{"formula": "TiTaRuCo3", "sg": "R3m", "xc": "PBEsol", "volumetric mass density [g/cc]": 11.04, "mean nearest-neighbour distance [Å]": 2.493, "lattice parameter a [Å]": 4.705, "unit-cell edge length c [Å]": 11.93, "average distance from the Ta site to its 16 nearest neighbors [Å]": 2.823}